First-principles data

## K2LiCdF6 [Fm-3m]
r2SCAN meta-GGA results
electric field gradient (EFG) Vzz at potassium nuclei: 0.00 ×10²¹ V/m²
electric field gradient (EFG) Vzz at lithium nuclei: 0.00 ×10²¹ V/m²
electric field gradient (EFG) Vzz at cadmium nuclei: 0.00 ×10²¹ V/m²
electric field gradient (EFG) Vzz at fluorine nuclei: 12.5 ×10²¹ V/m²
quadrupole asymmetry parameter for fluorine: 0.00

## IrAg2Ga8 [C2/m]
r2SCAN meta-GGA results
electric field gradient (EFG) Vzz at silver nuclei: 6.17 ×10²¹ V/m²
quadrupole asymmetry parameter for silver: 0.75

## K3Pr2PmSe6 [C2/m]
r²SCAN+rVV10 results
mh* (∥ b): 0.55 m_e
hole effective mass along the a axis: 0.55 m_e
effective mass of holes along c*: 2.6 m_e

## Ra3CdGe2O8 [P-3m1]
r2SCAN meta-GGA results
enthalpy of formation: -2.4 eV atom⁻¹